Computed values

Task: estimate the TPSS result for a neutral O vacancy (site 2 of 2) in ordered Sr₀.₅Ca₀.₅Au₂O₄ (I-4) (28-atom cell, from the pure elements) (remark: doubtful: it includes the strain energy of another functional's geometry).
Answer: formation energy E_f 1.8 eV

Q: What does PBE give for a neutral As vacancy in ordered AlP₀.₂₅As₀.₅Sb₀.₂₅ (P-42m) (64-atom cell, from the pure elements)?
A: The formation energy E_f is 3.3 eV.

Q: What does PBEsol give for a neutral Te vacancy (site 2 of 2) in a sheet of MoSeTe (36-atom cell, from the pure elements)?
A: The formation energy E_f is 1.9 eV.

Q: What does PBEsol give for a neutral N vacancy in ordered Hf₀.₅Zr₀.₅N (P-6m2) (36-atom cell, from the pure elements)?
A: The formation energy E_f is 3.7 eV.

Q: What does rVV10 give for a neutral Si vacancy in ordered Sn₀.₅Si₀.₅S₂ (P-4m2) (24-atom cell, from the pure elements) (remark: doubtful)?
A: The formation energy E_f is 4.7 eV.

Task: estimate the PET-MAD-S 1.6 (machine-learned potential) result for a neutral Cu vacancy (11-fold site) in AgCu₄Al₅ (C2/m) (30-atom cell, from the pure elements).
Answer: formation energy E_f 1.1 eV

Q: What does BLYP give for a neutral O interstitial in BaSrHf2O6 (Cmmm) (30-atom cell, from the pure elements) (remark: doubtful: it includes the strain energy of another functional's geometry)?
A: The formation energy E_f is 2.7 eV.

Q: What does rev-vdW-DF2 give for a neutral Se vacancy in ordered InSe₀.₅S₀.₅ (R3m) (28-atom cell, from the pure elements)?
A: The formation energy E_f is 1.9 eV.

Q: What does PBEsol give for neutral Te on the Ag site in silver aluminum telluride (AgAlTe₂) (R-3m) (28-atom cell, from the pure elements)?
A: The formation energy E_f is 0.6 eV.

Q: What does LDA give for neutral Se on the Ga site (site 2 of 2) in defect chalcopyrite mercury gallium selenide (35-atom cell, from the pure elements) (remark: doubtful: it includes the strain energy of another functional's geometry)?
A: The formation energy E_f is 3.0 eV.

Q: What does PBE give for a neutral O vacancy (next to 2 Al and 2 Y) in YAlO3 (R32) (40-atom cell, from the pure elements)?
A: The formation energy E_f is 6.4 eV.

Task: estimate the PBE result for a neutral Al-on-P antisite in In2Al2N3P (Cm) (32-atom cell, from the pure elements) (remark: doubtful: it includes the strain energy of another functional's geometry).
Answer: formation energy E_f 4.0 eV